β-Si3N4(0001) with 6.0 NH2 and 6.0 NH per nm², reaction N-AlMe(NH2)* + NH3 → N-Al(NH2)2* + CH4 (co-reactant's ligand exchange; following N-H* + AlMe3 → N-AlMe2* + CH4 and then N-AlMe2* + NH3 → N-AlMe(NH2)* + CH4; the grafted Al is bonded to one N and two NH2 of the surface), 1.50 nm² cell by transition-state theory on rev-vdW-DF2//r²SCAN+rVV10 (remark: r2SCAN+rVV10 missed its lab check on barriers) → log10 of the gas-surface reaction rate per available site (s⁻¹) at a reactant partial pressure of 1 Torr and 100 °C -11.9, log10 of the gas-surface reaction rate per available site (s⁻¹) at a reactant partial pressure of 1 Torr and 200 °C -8.8, log10 of the gas-surface reaction rate per available site (s⁻¹) at a reactant partial pressure of 1 Torr and 300 °C -6.8, log10 of the gas-surface reaction rate per available site (s⁻¹) at a reactant partial pressure of 1 Torr and 400 °C -5.3, lg(k/s⁻¹) for passage over the barrier from the adsorbed state at 100 °C -7.5, lg(k/s⁻¹) for passage over the barrier from the adsorbed state at 200 °C -3.4
amorphous InGaZnO_x (In/Ga/Zn molar ratio 2/1/3), O atom (bonded to 1 In and 3 Zn at 1.95 to 2.20 Å), quenched structure 4, no defects by LAK on r²SCAN geometries (remark: such values missed their lab check; a learned potential made the glass) → C_Q(¹⁷O) -3.25 MHz
amorphous InGaZnO_x (In/Ga/Zn molar ratio 3/2/1), O atom (bonded to 3 In and 1 Ga; 3.65 Å from the defect) at an O vacancy (charge +2; the missing O was bonded to 4 In; nearest metals In at 2.3 Å, In at 2.4 Å, In at 2.6 Å, In at 2.7 Å and Ga at 3.3 Å) by HSE06 on r²SCAN geometries (remark: such values missed their lab check; a learned potential made the glass; the structure isn't a minimum in HSE06) → C_Q(¹⁷O) -2.80 MHz
reaction SiH3CH3* → CH3* + SiH3* on Si-terminated IrSi(011) (axes b < a < c) precovered with 4.4 PF3 per nm², lateral cell area: 1.57 nm² by r²SCAN+rVV10//rev-vdW-DF2 (remark: the same calculation in rev-vdW-DF2 missed its lab check on clean surfaces' barriers) → intrinsic activation energy of the surface step, from the adsorbed reactant 1.66 eV, apparent activation energy relative to the gas-phase reactant 1.36 eV, change in transition-state energy from the clean surface, with both energies relative to the gas 0.35 eV
an O vacancy near the interface of amorphous Y2O3 on amorphous SiO2, 4.3 Å into the amorphous SiO2 from interface 1, at a site bonded to 2 Si by TASK (remark: one site in one model; not converged with the cell's size; the same calculation in HSE06 missed its lab check) → disproportionation energy U_eff for 2 D^q → D^(q+1) + D^(q−1), q = +1 -1.69 eV
Si2N2O in #36, Sc(Si), charge +1, spin 1, about C1 symmetry, nucleus: Si with 1 O at 1.61 Å and 3 N at 1.71 to 1.76 Å, 1.76 Å from the atom with the most spin by PBEsol on HSE06 geometries (remark: the isotropic part lacks core polarization) → isotropic hyperfine interaction with the ²⁹Si nucleus 7.15 MHz, ²⁹Si dipolar hyperfine coupling T (A∥ = a_iso + 2T) -0.23 MHz
amorphous SiO2 with 4.1 OH per nm², band of the O-H stretch of OH bonded to Si (one mode per cell) at the reacting site after the step (O)2Hf(NEtMe)2* + H2O → (O)2Hf(NEtMe)(OH)* + HNEtMe (earlier: Hf(NEtMe)4 binds at O-H and loses NEtMe as HNEtMe, then the grafted group loses NEtMe as HNEtMe to another O-H), 1.5 nm² cell by r²SCAN+rVV10 (remark: one small patch, and a learned potential made the glass; the product may have lower forms) → average bond length for the stretching mode 0.962 Å, Cartesian interatomic force constant along the bond 49.2 eV/Å²
AlN, Pt(Al), charge 0, spin 3/2, about C3v symmetry, nucleus: Al with 4 N at 1.87 to 1.89 Å, 3.1 Å from the atom with the most spin, mean of 3 alike by r²SCAN on HSE06 geometries (remark: the isotropic part lacks core polarization) → ²⁷Al isotropic hyperfine coupling constant 0.91 MHz, ²⁷Al anisotropic hyperfine constant b (A∥ = a + 2b) 0.49 MHz
SiClI2* → SiClI* + I* on the Mo/Si-terminated (110) surface of tetragonal MoSi2 by harmonic transition-state theory on rev-vdW-DF2 (remark: this method missed its lab check on barriers; further bonds break past the saddle) → log10(k_rev/s⁻¹) at 300 °C, per site at unit coverages 10.7
extra F atom at the dangling bond of a C atom bound to three Si atoms in the vicinity of the SiO2/4H-SiC(11-20) interface, Δz = 0.9 Å into 4H-SiC from interface 2 by hybrid DFT (HSE06) (remark: one site in one model; a lower structure may be missing; the passivant doesn't stay bonded at the defect; the defect moves or rebonds away from this site; its depth differs with its charge; this method missed its lab check) → thermodynamic transition level ε(0/-1) relative to the 4H-SiC valence band maximum 1.86 eV
Cl substituting for Co at the coincidence interface of B20 CoSi(001) with Ru(0001), one solute atom per 0.96 nm², matched at 5:15 surface cells, rotated by 11.6°, Ru strained by 2.5% and -1.4% by DFT-PBEsol (remark: not checked against measurements; an idealized interface, with no sites tried inside the Ru; the interface was relaxed in a higher electronic state) → ΔE_seg for the lowest-energy segregation site, bulk CoSi substitutional reference (negative = attractive) -2.74 eV
amorphous Ga2O3, O atom (bonded to 3 Ga; 2.86 Å from the defect) at an O vacancy (charge 0; the missing O was bonded to 3 Ga; nearest metals Ga at 1.6 Å, Ga at 1.7 Å, Ga at 1.8 Å, Ga at 3.2 Å and Ga at 3.4 Å) by HSE06 on r²SCAN geometries (remark: such values missed their lab check; a learned potential made the glass) → C_Q(¹⁷O) 4.43 MHz
the aqueous cleavage of the Si-Sb bond of SiF3-SbH2 (a cluster model of antimony-doped silicon) by water, 3 further explicit waters, in pure water, associative path by r²SCAN-D4/SMD//B3LYP-D4 (remark: this method missed its lab check) → relative Gibbs energy of the pre-reactive complex (25 °C, separated reactants as zero) 26.1 kJ/mol, Gibbs free energy of the first transition state (Si-O bond formation and H transfer) relative to the separated reactants at 25 °C 55.1 kJ/mol, free-energy difference at 25 °C (first intermediate, an adduct, minus separated reactants) 7.9 kJ/mol, free energy of the second transition state (Si–Sb bond breaking) relative to the isolated reactants at 25 °C 45.7 kJ/mol, Gibbs free energy of the second intermediate (bond cleaved, new group on the central atom) relative to the separated reactants at 25 °C 28.9 kJ/mol, Gibbs free energy change at 25 °C from the separated reactants to the third transition state (3 H transfers) 26.7 kJ/mol
InGaZnO4 in P2/m, interstitial F next to interstitial F, with its cations ordered, net spin 0 μB at charge 0 and 1 μB at charge -1, in a metastable form at charge 0 by DD-r²SCAN (remark: it has rearranged away from the named sites; one charge is never the lowest (negative U)) → (0/-) CTL above the VBM 1.85 eV, (0/-) CTL below the CBM 2.23 eV
tetragonal SrTiO3 in I4/mcm, Cu on Ti's site, net spin 2 μB at charge -1 and 1 μB at charge -2 by DD-r²SCAN (remark: depends on the cell's size; may include a distortion of the host itself; such values missed their lab check) → structural relaxation energy of the q = -1 state from the atomic positions of the q = -2 state 0.96 eV, Huang–Rhys factor in charge state -1, starting from the geometry of charge state -2 25, effective harmonic phonon energy of the q = -1 potential energy curve in the -1/-2 configuration coordinate diagram 29 meV, structural relaxation energy of the q = -2 state from the atomic positions of the q = -1 state 1.02 eV, Huang–Rhys factor in charge state -2, starting from the geometry of charge state -1 26, effective harmonic phonon energy of the q = -2 potential energy curve in the -1/-2 configuration coordinate diagram 31 meV
gaseous Mo(PhEt)(CO), name: carbonyl(ethylbenzene)molybdenum by G0W0@ωB97X-D3(BJ)//ωB97X-D3(BJ) (remark: not checked against measurements) → ionisation energy of occupied level 13, counted from the highest, degenerate levels grouped 14.4 eV, ionisation energy of occupied level 14, counted from the highest, degenerate levels grouped 14.7 eV, ionisation energy of occupied level 15, counted from the highest, degenerate levels grouped 15.0 eV, ionisation energy of occupied level 16, counted from the highest, degenerate levels grouped 15.7 eV, ionisation energy of occupied level 17, counted from the highest, degenerate levels grouped 17.1 eV, ionisation energy of occupied level 18, counted from the highest, degenerate levels grouped 17.5 eV